With GGA-PBEsol, we obtain for a neutral Cl vacancy in RbLiTeCl6 (P312) (27-atom cell) a net spin moment of the cell of 1 μB and a largest spin moment on one atom of 0.353 μB.
Calculations on L12 Pt3Al with DFT-LDA yield a density of states within about 0.4 eV of the Fermi level of 0.604 states/eV per atom.
Calculations on a (11-20) film of Y2C (about 7 Å thick) with DFT-LDA yield a density of states within about 0.2 eV of the Fermi level of 0.920 states/eV per atom.
Calculations on the (001) surface plane of MgZrN2 (No. 62) (11.1 Å film) with HISS yield a theoretical smallest direct gap of 2.950 eV.
With r2SCAN meta-GGA, we obtain for Sb substituting for Cu (site 1 of 2) in SrCu3O4 (Cmmm) (1 in 12) (remark: doubtful) a substitution energy of 0.1 eV.
With GGA-PBEsol, we obtain for the (100) surface plane of FePtNi2 (No. 139) (3.6 Å film) a mean distance to the nearest neighbour of 2.426 Å, a distance between the film's outermost nuclei of 1.819 Å and a shortest distance between two atoms of 2.405 Å.
With PET-OMat-S (machine-learned potential), we obtain for Pd8AuIn2 (No. 71) a shear modulus (Hill average) of 25.44 GPa, a Young's modulus (Hill average) of 71.10 GPa, a Poisson's ratio (Hill average) of 0.398, a longitudinal speed of sound in a polycrystal of 3.639 km/s, a transverse speed of sound in a polycrystal of 1.500 km/s and an elastic Debye temperature of 196.3 K.
With HSE06 hybrid DFT, we obtain for Cd substituting for In (site 2 of 2) in In2B5N7 (Cm) (16.7% Cd) (remark: doubtful) a net spin moment of the cell of 0.000 μB and a largest spin moment on one atom of 0.148 μB.
Calculations on ordered Mg0.25Hg0.25Zn0.5Te0.25Se0.75 (No. 8) with r2SCAN meta-GGA yield a hole mass (harmonic mean over directions) of 0.282 m_e and an energy of mixing from MgHgZn2Se4 and MgHgZn2Te4 in the I-42m structure of 10.14 meV/atom.
With r2SCAN meta-GGA, we obtain for a neutral Co vacancy in Sr2CoOsO6 (I4/m) (40-atom cell, from the pure elements) (remark: doubtful) a formation energy of 2.2 eV.
With r2SCAN meta-GGA, we obtain for an aluminum dopant on a gallium site (Al(Ga)) in Ta2Fe3Ga (No. 194) (1 in 6) a lattice constant a of 4.839 Å, a lattice constant c of 8.030 Å, a mean distance from the doped site to its 6 nearest neighbours of 2.469 Å and a change in volume per atom of 0.065 %.
With HSE06 hybrid DFT, we obtain for a slab cut parallel to the (101) plane of Cu2Al5 (about 8 Å thick) a work function of 4.1 eV.
With r2SCAN meta-GGA, we obtain for BaAl2B2O7 (No. 155) a median energy of the optical transitions of 12.53 eV.
Calculations on a niobium dopant on a titanium site (Nb(Ti)) in Ti3Cr2Si3 (No. 193) (1 in 12) with HSE06 hybrid DFT yield a density of states within about 0.4 eV of the Fermi level of 0.446 states/eV per atom.
With mBEEF, we obtain for a neutral indium monovacancy (V(In)) (12-fold site) in Y3PdIn5 (No. 157) (27-atom cell, from the pure elements) (remark: doubtful: it includes the strain energy of another functional's geometry) a formation energy of 1.8 eV.
Calculations on W substituting for Cr in VCr2AlB4 (Pmmm) (1 in 8) with HISS yield a density of states within about 0.4 eV of the Fermi level of 0.215 states/eV per atom.
Calculations on a sheet of Y2O2BrI (P4mm) (1 layer) with HSE12 yield a theoretical band gap of 4.8 eV.
Calculations on an aluminum dopant on a germanium site (Al(Ge)) (site 1 of 5) in VMo3Ge5Si3 (No. 6) (1 in 10) with GGA-PBEsol yield a substitution energy of 0.3 eV.
With GGA-PBEsol, we obtain for the (11-20) surface plane of Sr2PtNiO6 (No. 148) (11.1 Å film) a surface energy of 1.1 J/m2.
With GGA-PBEsol, we obtain for the (100) surface of Mn3Co (I4/mmm) (5.2 Å film) (remark: doubtful) a surface energy of 3.4 J/m2.
Calculations on the (11-20) surface of CaRhSb2 (R3m) (6.4 Å film) with HSE06 hybrid DFT (remark: doubtful: it includes the strain energy of another functional's geometry) yield a surface energy of 0.8 J/m2.
With HSE06 hybrid DFT, we obtain for Lu substituting for Y in MgYPt2P2 (P63/mmc) (1 in 6) a density of states within about 0.4 eV of the Fermi level of 0.286 states/eV per atom.
Calculations on the (101) surface plane of Pt4PdZn5 (No. 123) (11.2 Å film) with GGA-PBEsol yield a surface energy of 2.0 J/m2.
With r²SCAN+rVV10, we obtain for La2PbI2 (P-3m1) a mean electron effective mass of 0.33 m_e.
Calculations on a slab cut parallel to the (110) plane of MoRu3Si2 (about 8 Å thick (on the ordered crystal's own axes), with Co for the outermost Ru) with r2SCAN meta-GGA yield a density of states within about 0.2 eV of the Fermi level of 0.587 states/eV per atom.
With HISS, we obtain for the (110) surface plane of Sc4NiCu3 (No. 123) (4.5 Å film) a work function of 3.4 eV.
With OFR2, we obtain for a neutral sulfur monovacancy (V(S)) (site 1 of 3) in TaSnS3Se (No. 156) (24-atom cell) a density of states within about 0.4 eV of the Fermi level of 0.252 states/eV per atom.
Calculations on the (100) surface plane of Ca2MgPd2 (No. 71) (8.6 Å film) with HSE06 hybrid DFT (remark: doubtful: it includes the strain energy of another functional's geometry) yield a surface energy of 0.9 J/m2.
With HISS, we obtain for the (100) surface plane of Ti5In2Bi (No. 139) (10.4 Å film) a theoretical band gap of 0.0 eV.
With r2SCAN meta-GGA, we obtain for a (110) film of CeC2 (about 10 Å thick) a work function of 2.4 eV.
Calculations on the (100) surface plane of AgBiSTe (No. 129) (9.4 Å film) with r2SCAN meta-GGA yield a surface energy of 0.1 J/m2.
Calculations on a neutral titanium-on-iridium antisite defect (Ti(Ir)) in TiIrSi (No. 62) (24-atom cell) with revTPSS (remark: doubtful: the average over energy may be far from the value at the Fermi level itself, and can even change the other way) yield a density of states within about 0.4 eV of the Fermi level of 0.637 states/eV per atom.